Relaxed structures from a DFT study of Zn on Hf's site near the interface of amorphous HfO2 on amorphous InGaZnO4

They can include metastable forms and reference structures, such as a clean host or a free molecule. Learned potentials proposed many of the starting structures, and made any amorphous part.

A periodic cell (Ga20Hf39In20O160Zn21, charge -1, net moment 1 μB), relaxed in r2SCAN:
260
Lattice="11 0 0 0 11 0 0 0 26.3517" pbc="T T T"
O 6.05 8.342 0.147
O 5.292 0.003 0.198
In 1.716 9.319 0.218
O 4.396 5.699 0.454
O 3.438 8.278 0.638
Ga 0.906 4.325 0.705
In 9.43 2.166 0.807
Zn 5.26 1.941 0.872
O 10.38 5.581 0.878
O 0.225 7.952 1.103
O 7.624 9.783 1.507
Zn 6.968 7.468 1.65
O 7.197 5.413 1.7
In 4.863 9.587 1.729
In 1.887 1.045 1.882
O 1.864 5.401 1.938
In 9.701 9.565 1.852
O 0.745 10.282 1.853
O 0.877 2.894 2.015
Zn 7.285 0.6 2.067
O 3.718 2.124 2.122
O 6.655 2.429 2.242
Ga 9.014 5.507 2.247
In 3.654 6.607 2.223
O 8.8 7.459 2.278
Ga 0.671 6.773 2.464
O 9.264 0.859 2.577
O 9.256 3.649 2.618
O 5.35 7.784 2.794
O 3.231 10.45 2.762
Zn 2.954 3.736 2.858
Zn 6.161 4.169 2.862
O 1.997 7.837 3.124
O 5.85 10.87 3.34
O 4.498 4.87 3.429
O 10.473 5.936 3.631
Ga 1.654 9.631 3.554
Zn 4.235 0.946 3.678
Zn 8.159 2.466 3.816
In 0.121 3.846 3.791
O 10.299 9.309 3.919
O 1.242 0.615 4.07
O 7.678 6.009 4.513
In 9.127 7.618 4.518
In 10.202 0.385 4.577
O 2.016 3.997 4.563
In 5.788 7.209 4.767
Ga 6.832 10.398 4.805
O 3.672 6.804 4.941
O 6.767 3.284 4.971
O 7.295 8.675 4.962
O 8.166 0.702 5.183
O 10.208 2.629 5.186
O 3.74 1.728 5.359
O 2.093 9.447 5.412
In 3.67 4.782 5.541
Ga 7.274 4.814 5.857
Zn 5.425 2.178 6.044
In 2.025 0.633 6.084
Ga 2.998 8.007 6.11
O 5.967 0.096 6.294
O 5.652 5.605 6.31
O 9.923 7.533 6.473
O 10.972 10.755 6.488
O 4.763 8.465 6.699
Zn 0.39 8.817 6.774
Ga 10.635 3.063 6.936
Ga 7.739 0.987 7.056
O 0.08 4.781 7.409
O 8.339 4.899 7.369
O 1.823 7.453 7.397
Ga 4.879 10.145 7.45
O 0.998 1.934 7.615
O 3.285 4.5 7.58
Ga 9.761 6.106 7.577
O 6.463 2.256 7.677
Zn 5.559 6.957 7.728
O 3.144 10.731 7.705
O 9.188 2.177 7.754
O 8.46 10.595 8.033
Zn 1.748 5.621 8.072
In 10.391 0.407 8.445
O 7.198 7.28 8.692
O 0.59 9.55 8.842
In 7.789 3.479 8.908
O 5.743 10.416 9.029
Zn 2.019 2.277 9.175
Ga 4.195 4.532 9.262
O 4.503 6.449 9.261
O 10.261 6.674 9.325
In 7.561 9.208 9.258
Ga 2.377 10.005 9.252
Zn 5.489 1.387 9.423
O 3.927 2.67 9.562
O 6.086 4.483 10.014
O 3.635 8.908 10.011
O 2.394 5.392 10.115
Ga 10.896 8.333 10.067
O 2.152 0.464 10.304
O 7.153 1.977 10.271
O 10.06 0.938 10.426
Ga 3.146 7.139 10.539
O 9.027 3.966 10.573
In 6.327 6.598 10.551
O 9.274 9.03 10.614
Ga 9.634 5.69 10.774
O 1.331 2.745 10.968
O 1.387 7.901 11.082
O 6.483 8.779 11.105
Ga 4.907 9.838 11.113
In 8.25 0.619 11.346
O 5.07 0.663 11.315
Zn 0.624 0.616 11.556
In 3.391 1.824 11.586
Ga 1.702 4.405 11.64
O 8.181 6.42 11.626
Zn 6.728 3.327 11.696
O 10.998 5.211 11.916
O 4.538 6.747 11.888
O 3.492 3.91 12.147
In 9.841 3.206 12.423
In 8.569 8.433 12.553
O 0.308 9.972 12.595
O 4.214 9.415 12.797
O 7.907 2.15 12.891
Ga 4.457 5.223 12.887
Ga 1.052 8.334 12.967
O 8.117 10.498 13.062
O 10.781 1.565 13.226
O 6.176 4.512 13.151
O 2.672 1.028 13.369
O 10.388 7.488 13.367
O 2.006 6.707 13.462
Zn 5.499 8.226 13.467
O 1.196 3.927 13.608
Zn 7.755 5.771 13.687
O 7.2 7.604 13.84
Zn 10.237 10.725 13.949
O 9.388 4.585 13.982
Hf 0.218 5.722 14.121
Zn 3.271 10.319 14.177
Hf 1.427 2.132 14.473
Hf 7.433 0.976 14.64
O 4.247 5.517 14.72
O 1.843 8.862 14.77
O 5.66 2.26 15.084
Hf 2.975 7.136 15.278
O 4.702 8.208 15.319
Hf 5.662 4.24 15.399
O 8.975 10.891 15.43
O 0.676 0.322 15.561
O 8.44 2.362 15.736
O 7.337 5.204 15.663
O 6.093 10.843 15.737
O 1.641 5.66 15.84
O 2.881 2.617 15.874
O 0.101 2.801 15.949
O 10.192 6.026 15.906
O 3.366 10.721 16.096
Hf 9.183 4.278 16.188
Hf 4.522 1.274 16.539
Hf 10.014 1.166 16.605
Hf 1.305 9.739 16.735
Hf 5.805 9.055 16.766
O 7.498 8.095 16.921
O 10.792 8.278 17.137
O 2.393 7.859 17.161
O 5.377 4.276 17.338
Hf 0.585 6.421 17.445
Hf 1.76 3.36 17.495
O 10.879 4.353 17.652
O 8.299 4.647 17.948
O 5.069 7.426 17.927
O 10.448 10.615 17.878
O 5.838 1.475 18.064
Hf 6.725 6.121 18.143
Hf 9.025 8.786 18.136
O 9.326 2.013 18.327
O 3.472 2.282 18.295
O 2.235 10.249 18.397
O 5.07 9.942 18.52
O 2.099 5.168 18.564
O 7.948 10.43 18.602
O 1.031 1.977 18.661
Hf 3.522 8.524 19.028
Hf 5.209 3.234 19.174
O 8.083 7.211 19.183
Hf 9.818 3.831 19.31
O 10.582 6.139 19.317
Hf 9.596 0.467 19.678
Hf 2.572 0.852 19.702
O 5.8 5.31 19.683
O 1.65 7.809 19.725
Hf 6.262 0.244 19.76
O 9.948 8.857 19.992
O 6.845 2.557 20.164
O 4.564 1.272 20.442
Hf 1.367 5.785 20.387
O 8.617 4.851 20.508
O 0.442 0.179 20.622
O 0.438 4.028 20.705
O 4.219 7.587 20.674
O 3.019 9.982 20.697
O 9.635 2.263 20.802
O 4.113 3.842 20.792
Hf 9.237 6.772 20.896
O 8.035 0.193 20.976
Hf 0.742 9.138 21.066
O 2.275 1.941 21.408
O 5.913 9.831 21.364
Hf 4.66 5.705 21.573
Hf 7.594 3.567 21.726
O 0.138 7.031 21.771
Hf 0.375 2.228 21.872
O 7.87 7.843 21.891
O 2.528 5.935 22.003
O 6.51 5.213 22.236
Hf 4.201 9.1 22.289
Hf 4.124 2.411 22.399
Hf 7.736 9.821 22.46
O 2.052 8.69 22.597
O 9.979 9.567 22.573
O 6.16 2.564 22.854
O 8.944 5.582 22.858
O 5.082 7.326 23.045
O 4.8 0.303 23.248
O 4.145 4.31 23.234
O 8.683 2.86 23.304
O 0.498 0.793 23.435
O 0.366 3.393 23.5
Hf 7.252 6.673 23.544
Hf 1.522 6.965 23.472
O 6.195 0.141 23.723
O 8.412 0.049 24.114
O 3.05 1.994 24.075
O 7.19 8.669 24.17
Hf 9.703 4.395 24.362
O 3.933 9.181 24.41
Hf 10.337 10.379 24.379
Hf 7.235 2.02 24.526
O 0.085 6.008 24.6
O 2.95 6.336 24.72
O 5.882 5.821 24.873
O 0.569 8.618 24.878
Zn 3.902 0.12 25.042
Hf 1.194 2.006 24.985
Hf 4.021 4.403 25.224
O 8.481 6.266 25.269
Hf 4.577 7.46 25.292
O 5.531 2.99 25.598
O 8.232 3.55 25.646
Hf 7.232 9.969 25.801
O 10.674 0.787 25.907
O 10.761 3.33 25.934
Hf 10.136 7.242 25.888
O 9.249 9.188 25.92
O 2.29 3.65 25.972
O 2.268 0.398 26.129
Zn 6.943 4.914 26.221
O 7.709 1.02 26.328

A periodic cell (Ga20Hf39In20O160Zn21, charge +1, net moment 1 μB), relaxed in r2SCAN:
260
Lattice="11 0 0 0 11 0 0 0 26.3517" pbc="T T T"
O 7.943 1.067 0.024
O 6.007 8.435 0.17
In 1.722 9.407 0.15
O 4.334 5.789 0.515
O 5.536 0.168 0.652
Ga 0.948 4.352 0.667
O 3.405 8.318 0.683
In 9.539 2.186 0.896
O 10.448 5.641 0.915
Zn 5.231 2.117 0.969
O 0.214 8.042 1.061
O 7.719 9.766 1.546
O 7.204 5.493 1.739
Zn 7.041 7.611 1.669
In 4.814 9.591 1.808
O 0.775 10.346 1.835
In 1.935 1.077 1.896
O 1.967 5.464 1.85
In 9.759 9.615 1.872
Zn 7.242 0.604 2.026
O 0.888 2.937 2.004
O 3.717 2.173 2.202
O 6.688 2.476 2.307
Ga 9.03 5.543 2.282
O 8.859 7.483 2.335
Ga 0.653 6.775 2.356
In 3.631 6.712 2.504
O 9.274 0.896 2.649
O 9.273 3.686 2.637
O 5.409 7.819 2.84
O 3.217 10.472 2.838
Zn 2.957 3.799 2.857
Zn 6.224 4.228 2.923
O 1.914 7.852 3.154
O 5.87 10.881 3.404
O 4.527 4.885 3.451
O 10.526 5.95 3.623
Ga 1.582 9.659 3.577
Zn 4.26 0.958 3.729
Zn 8.154 2.459 3.813
In 0.135 3.873 3.808
O 10.412 9.352 3.935
O 1.253 0.673 4.094
O 2.035 4.108 4.548
In 9.223 7.64 4.532
In 10.223 0.439 4.613
O 7.743 6.037 4.557
In 5.893 7.27 4.817
Ga 6.885 10.43 4.837
O 3.734 6.859 4.874
O 6.787 3.319 5
O 7.4 8.719 4.988
O 8.198 0.738 5.231
O 10.239 2.67 5.213
O 3.761 1.782 5.391
O 2.11 9.476 5.418
In 3.709 4.821 5.541
Ga 7.309 4.837 5.888
In 2.054 0.651 6.095
Zn 5.457 2.191 6.066
Ga 3.035 8.037 6.073
O 5.996 0.115 6.319
O 5.679 5.649 6.301
O 9.972 7.541 6.492
O 10.998 10.765 6.502
O 4.806 8.475 6.672
Zn 0.44 8.824 6.788
Ga 10.659 3.08 6.965
Ga 7.762 1.002 7.095
O 0.109 4.793 7.436
O 8.368 4.907 7.397
O 1.884 7.443 7.357
Ga 4.906 10.15 7.455
O 1.028 1.947 7.61
O 3.335 4.521 7.562
Ga 9.791 6.118 7.597
O 6.489 2.276 7.696
Zn 5.559 6.969 7.749
O 3.169 10.723 7.7
O 9.219 2.184 7.777
Zn 1.786 5.628 8.073
O 8.478 10.605 8.061
In 10.42 0.402 8.446
O 7.208 7.277 8.689
O 0.617 9.533 8.835
In 7.815 3.48 8.932
O 5.765 10.415 9.033
Zn 2.032 2.279 9.18
Ga 4.218 4.531 9.268
O 4.523 6.442 9.271
O 10.268 6.69 9.34
In 7.576 9.2 9.258
Ga 2.4 10.001 9.25
Zn 5.51 1.391 9.441
O 3.945 2.675 9.551
O 6.11 4.476 10.018
O 3.655 8.899 9.998
O 2.409 5.393 10.102
Ga 10.908 8.347 10.084
O 2.16 0.466 10.284
O 7.187 1.958 10.275
O 10.107 0.926 10.414
Ga 3.159 7.138 10.548
O 9.038 3.972 10.587
In 6.34 6.597 10.561
O 9.28 9.044 10.609
Ga 9.642 5.698 10.784
O 1.347 2.752 10.957
O 1.402 7.897 11.083
O 6.497 8.776 11.092
Ga 4.924 9.837 11.108
O 5.066 0.664 11.306
In 8.321 0.644 11.361
Zn 0.658 0.59 11.568
In 3.395 1.832 11.58
Ga 1.708 4.411 11.635
O 8.188 6.43 11.624
Zn 6.761 3.326 11.706
O 0.007 5.217 11.913
O 4.549 6.741 11.888
O 3.493 3.912 12.144
In 9.871 3.221 12.442
In 8.575 8.435 12.552
O 0.283 9.935 12.572
O 4.225 9.403 12.782
O 7.927 2.156 12.891
Ga 4.467 5.217 12.887
Ga 1.049 8.307 12.969
O 8.095 10.495 13.033
O 10.766 1.537 13.193
O 6.189 4.516 13.152
O 2.635 0.992 13.321
O 10.383 7.468 13.371
O 2.006 6.668 13.456
Zn 5.505 8.227 13.478
O 1.163 3.896 13.589
Zn 7.763 5.781 13.711
O 7.208 7.61 13.845
Zn 10.245 10.704 13.944
O 9.38 4.585 13.988
Hf 0.214 5.703 14.133
Zn 3.268 10.299 14.149
Hf 1.415 2.099 14.453
Hf 7.423 0.961 14.627
O 4.252 5.495 14.719
O 1.839 8.831 14.745
O 5.651 2.246 15.059
Hf 2.978 7.101 15.27
O 4.695 8.192 15.318
Hf 5.671 4.223 15.391
O 8.965 10.876 15.404
O 0.657 0.299 15.527
O 8.426 2.346 15.733
O 7.338 5.195 15.684
O 6.085 10.815 15.717
O 2.87 2.602 15.827
O 1.635 5.621 15.845
O 0.085 2.787 15.925
O 10.189 5.997 15.921
O 3.345 10.712 16.054
Hf 9.175 4.256 16.2
Hf 4.502 1.252 16.496
Hf 10.002 1.147 16.591
Hf 1.274 9.7 16.691
Hf 5.821 9.027 16.757
O 7.488 8.011 16.931
O 2.383 7.822 17.135
O 10.784 8.233 17.14
O 5.373 4.282 17.333
Hf 1.739 3.333 17.452
Hf 0.584 6.384 17.459
O 10.854 4.311 17.667
O 10.427 10.572 17.839
O 5.062 7.39 17.909
O 5.832 1.46 18.02
O 8.284 4.604 17.979
Hf 6.723 6.096 18.134
Hf 9.013 8.728 18.131
O 3.45 2.269 18.241
O 9.302 1.966 18.319
O 2.216 10.21 18.332
O 5.063 9.904 18.508
O 1.009 1.912 18.584
O 2.084 5.115 18.563
O 7.912 10.369 18.552
Hf 3.509 8.47 18.976
Hf 5.186 3.209 19.127
O 8.085 7.161 19.208
Hf 9.776 3.779 19.318
O 10.553 6.082 19.344
Hf 9.602 0.401 19.643
Hf 2.52 0.812 19.631
Hf 6.258 0.237 19.702
O 5.826 5.28 19.713
O 1.629 7.721 19.662
O 9.935 8.863 19.986
O 6.795 2.48 20.161
O 4.516 1.251 20.331
Hf 1.356 5.715 20.383
O 0.448 0.136 20.592
O 8.607 4.765 20.603
O 4.224 7.564 20.648
O 2.935 9.881 20.594
O 0.407 3.977 20.707
O 9.623 2.183 20.789
O 4.109 3.821 20.755
O 8.026 0.125 20.913
Hf 9.225 6.694 20.924
Hf 0.78 9.083 20.981
O 2.233 1.94 21.327
O 5.874 9.923 21.457
Hf 4.664 5.69 21.554
Hf 7.499 3.475 21.747
Hf 0.351 2.181 21.848
O 0.138 7 21.761
O 7.811 7.786 21.882
O 2.529 5.911 22.001
Hf 4.114 9.114 22.237
Hf 4.097 2.309 22.265
O 6.478 5.143 22.347
Hf 7.818 9.755 22.399
O 2.021 8.664 22.57
O 9.927 9.54 22.575
O 4.164 0.209 22.699
O 6.121 2.34 22.89
O 8.932 5.673 22.929
O 5.05 7.31 23.07
O 4.13 4.255 23.189
O 8.64 2.876 23.304
O 0.514 0.776 23.428
O 0.356 3.36 23.493
Hf 1.504 6.947 23.453
Hf 7.193 6.713 23.569
O 8.305 0.072 24.022
O 3.114 1.982 24.069
O 7.086 8.752 24.13
Hf 9.71 4.371 24.315
O 3.867 9.247 24.41
Hf 10.283 10.403 24.357
O 0.07 6.011 24.603
Zn 3.89 0.222 24.738
Hf 7.206 2.055 24.668
O 2.945 6.351 24.75
O 0.56 8.648 24.836
O 5.873 0.36 24.898
Hf 1.196 1.988 24.979
O 5.771 5.86 25.023
Hf 4.029 4.408 25.112
O 8.401 6.399 25.331
Hf 4.514 7.575 25.308
O 8.247 3.628 25.637
O 5.553 3.119 25.694
O 9.247 9.229 25.843
Hf 7.246 10.023 25.821
O 10.767 0.767 25.903
O 10.775 3.336 25.937
O 2.317 3.659 25.925
Hf 10.134 7.291 25.855
O 2.394 0.44 26.124
Zn 7.037 4.998 26.253

A periodic cell (Ga20Hf39In20O160Zn21, charge +1, net moment 1 μB), relaxed in r2SCAN:
260
Lattice="11 0 0 0 11 0 0 0 26.3517" pbc="T T T"
O 7.952 1.107 0.07
O 6.028 8.499 0.204
In 1.719 9.377 0.164
O 5.462 0.325 0.485
O 4.394 5.805 0.477
O 3.444 8.357 0.636
Ga 0.921 4.332 0.675
O 10.423 5.618 0.881
In 9.639 2.154 0.95
Zn 5.237 2.307 1.052
O 0.228 7.999 1.082
O 7.736 9.814 1.543
O 7.219 5.486 1.74
Zn 7.007 7.555 1.693
In 4.847 9.588 1.776
O 0.781 10.315 1.85
In 1.929 1.065 1.878
O 0.758 2.841 1.949
In 9.768 9.563 1.905
Zn 7.324 0.671 2.042
O 1.875 5.363 1.956
O 3.684 2.198 2.203
Ga 9.046 5.541 2.244
In 3.667 6.639 2.257
O 8.837 7.491 2.327
O 6.661 2.485 2.39
Ga 0.68 6.779 2.422
O 9.303 0.88 2.675
O 9.263 3.691 2.651
O 5.375 7.806 2.826
O 3.253 10.493 2.784
Zn 2.986 3.817 2.915
Zn 6.278 4.275 3.009
O 2.009 7.845 3.092
O 5.875 10.89 3.308
O 4.541 4.903 3.48
O 10.504 5.957 3.629
Ga 1.653 9.641 3.559
Zn 4.267 0.969 3.713
In 0.138 3.867 3.784
Zn 8.203 2.481 3.888
O 10.397 9.309 3.954
O 1.271 0.647 4.082
In 9.164 7.625 4.538
In 10.238 0.4 4.61
O 2.017 4.026 4.585
O 7.683 6.029 4.558
In 5.808 7.246 4.804
Ga 6.861 10.425 4.782
O 3.683 6.837 4.931
O 7.333 8.705 4.945
O 6.801 3.325 5.034
O 8.192 0.713 5.209
O 10.219 2.66 5.19
O 3.768 1.771 5.378
O 2.131 9.473 5.4
In 3.671 4.83 5.567
Ga 7.284 4.855 5.922
In 2.057 0.648 6.086
Zn 5.454 2.196 6.063
Ga 3.013 8.032 6.108
O 5.976 0.109 6.267
O 5.651 5.636 6.334
O 9.933 7.537 6.494
O 0.004 10.753 6.499
O 4.79 8.475 6.686
Zn 0.406 8.816 6.793
Ga 10.65 3.078 6.944
Ga 7.754 0.981 7.073
O 0.092 4.791 7.427
O 8.357 4.906 7.415
O 1.841 7.458 7.385
Ga 4.902 10.159 7.436
O 1.018 1.946 7.596
O 3.294 4.514 7.584
Ga 9.777 6.116 7.606
O 6.484 2.249 7.694
O 3.163 10.727 7.694
O 9.209 2.176 7.755
Zn 5.552 6.981 7.756
O 8.479 10.591 8.039
Zn 1.758 5.635 8.099
In 10.414 0.406 8.441
O 7.207 7.277 8.689
O 0.603 9.543 8.839
In 7.811 3.462 8.93
O 5.77 10.422 9.006
Zn 2.025 2.288 9.167
Ga 2.391 10.004 9.245
Ga 4.207 4.532 9.274
O 4.515 6.442 9.276
O 10.27 6.69 9.343
In 7.569 9.203 9.253
Zn 5.504 1.388 9.436
O 3.94 2.674 9.547
O 6.105 4.473 10.014
O 3.649 8.903 9.99
O 2.399 5.401 10.112
Ga 10.902 8.354 10.087
O 2.149 0.471 10.276
O 7.179 1.952 10.277
O 10.097 0.933 10.407
O 9.027 3.971 10.588
In 6.339 6.594 10.558
Ga 3.155 7.143 10.553
O 9.271 9.048 10.607
Ga 9.636 5.697 10.784
O 1.343 2.757 10.949
O 1.398 7.906 11.082
O 6.486 8.778 11.084
Ga 4.913 9.835 11.107
O 5.056 0.659 11.294
In 8.317 0.642 11.363
Zn 0.65 0.595 11.56
In 3.388 1.831 11.571
Ga 1.704 4.412 11.641
O 8.185 6.434 11.624
Zn 6.763 3.331 11.703
O -0.001 5.213 11.914
O 4.55 6.742 11.891
O 3.495 3.912 12.136
In 9.867 3.223 12.443
In 8.576 8.439 12.555
O 0.272 9.938 12.564
O 4.213 9.4 12.776
O 7.927 2.159 12.89
Ga 4.469 5.213 12.885
Ga 1.048 8.314 12.966
O 8.086 10.496 13.034
O 10.769 1.541 13.191
O 6.193 4.518 13.151
O 2.636 0.997 13.318
O 2.003 6.671 13.445
O 10.382 7.472 13.368
Zn 5.5 8.222 13.461
O 1.166 3.9 13.589
Zn 7.76 5.784 13.716
O 7.205 7.614 13.842
Zn 10.252 10.708 13.948
O 9.378 4.588 13.99
Hf 0.213 5.708 14.131
Zn 3.271 10.305 14.148
Hf 1.419 2.102 14.454
Hf 7.426 0.965 14.626
O 4.251 5.492 14.716
O 1.84 8.837 14.735
O 5.653 2.247 15.059
Hf 2.981 7.105 15.257
O 4.699 8.193 15.303
Hf 5.67 4.223 15.395
O 8.967 10.877 15.403
O 0.659 0.3 15.524
O 8.429 2.348 15.735
O 7.337 5.2 15.691
O 6.088 10.82 15.714
O 2.873 2.598 15.831
O 1.637 5.63 15.835
O 0.089 2.782 15.928
O 10.191 6.002 15.92
O 3.347 10.714 16.052
Hf 9.18 4.258 16.2
Hf 4.511 1.251 16.502
Hf 10.002 1.146 16.593
Hf 5.832 9.023 16.738
Hf 1.285 9.706 16.691
O 7.507 8.028 16.917
O 2.396 7.828 17.122
O 10.795 8.237 17.136
O 5.373 4.267 17.333
Hf 1.745 3.33 17.458
Hf 0.593 6.388 17.452
O 10.862 4.314 17.661
O 10.438 10.575 17.839
O 5.078 7.386 17.889
O 5.844 1.464 18.023
O 8.29 4.595 17.978
Hf 6.729 6.085 18.132
Hf 9.023 8.733 18.125
O 3.459 2.267 18.247
O 9.31 1.962 18.327
O 2.219 10.216 18.335
O 5.076 9.904 18.487
O 1.018 1.925 18.608
O 2.097 5.113 18.555
O 7.93 10.375 18.561
Hf 3.535 8.466 18.957
Hf 5.192 3.204 19.142
O 8.097 7.157 19.193
Hf 9.789 3.775 19.315
O 10.564 6.081 19.338
Hf 2.542 0.817 19.642
O 1.644 7.719 19.633
Hf 6.27 0.236 19.701
Hf 9.612 0.397 19.654
O 5.818 5.274 19.698
O 9.951 8.874 19.982
O 6.797 2.47 20.183
O 4.531 1.247 20.34
Hf 1.369 5.716 20.373
O 0.462 0.136 20.597
O 8.614 4.752 20.594
O 4.221 7.545 20.619
O 2.959 9.883 20.584
O 0.426 3.978 20.701
O 9.63 2.187 20.8
O 4.129 3.806 20.788
O 8.034 0.134 20.927
Hf 9.235 6.694 20.908
Hf 0.816 9.078 20.94
O 2.259 1.926 21.35
O 5.893 9.896 21.413
Hf 4.675 5.681 21.57
O 0.152 7.022 21.74
Hf 0.371 2.187 21.843
Hf 7.533 3.449 21.759
O 7.834 7.804 21.862
O 2.536 5.905 21.994
Hf 4.141 9.106 22.216
Hf 4.122 2.319 22.31
O 6.506 5.121 22.31
Hf 7.798 9.758 22.404
O 2.028 8.683 22.552
O 9.878 9.569 22.599
O 4.275 0.198 22.748
O 8.961 5.662 22.894
O 6.148 2.317 22.956
O 5.067 7.325 23.013
O 8.662 2.857 23.337
O 4.148 4.249 23.251
O 0.501 0.773 23.428
Hf 1.527 6.962 23.431
O 0.364 3.36 23.486
Hf 7.221 6.694 23.54
O 8.218 0.073 24.087
O 3.074 1.939 24.062
O 7.075 8.742 24.151
Hf 9.701 4.396 24.321
O 3.885 9.224 24.38
Hf 10.295 10.401 24.353
Zn 3.718 0.158 24.646
O 0.109 6.009 24.588
Hf 7.227 2.115 24.732
O 2.97 6.396 24.716
O 0.567 8.668 24.832
O 5.858 5.91 24.901
Hf 1.172 2.008 24.969
Hf 4.017 4.504 25.209
O 8.454 6.409 25.291
Hf 4.582 7.549 25.295
O 5.679 0.324 25.364
O 8.195 3.702 25.605
O 5.557 3.166 25.726
Hf 10.167 7.263 25.847
Hf 7.352 9.981 25.836
O 10.757 0.772 25.905
O 10.745 3.345 25.913
O 2.302 3.659 25.936
O 9.283 9.215 25.858
O 2.364 0.412 26.115
Zn 6.917 5.025 26.263
